First-principles data

wurtzite GaN in P6_3mc, Mg–vacancy defect pair (Mg(Ga)–Va(Ga)), spin-polarized, total moment 2 μB at charge state +2 and 1 μB at charge state +1
functional: HISS
remark: the same atoms are lower as another defect; from an extrapolated curve; such barriers missed their lab check, and real ones can be far lower
classical capture barrier from the configuration-coordinate curves (electron capture at charge +2): 1.73 eV

an extra Ru atom in amorphous ZrSiO4, mean over cells' lowest sites
functional: DD-PBE0 on r2SCAN geometries
remark: not checked against measurements; a learned potential made the glass
transition level above valence band (+4/+3): 1.92 eV
transition level above valence band (+3/+2): 2.87 eV
transition level above valence band (+2/+1): 3.83 eV
transition level above valence band (+1/0): 4.48 eV
transition level above valence band (0/-1): 5.15 eV